| crystal | symmetry | system | theory | E_ord (MLIP-CE) [meV atom⁻¹] |
|---|---|---|---|---|
| Ag2ZnSiS4 | Pc | pair: Ag Zn | PET-MAD, in a cluster expansion on structures that the potential relaxed and DFT didn't | 27 |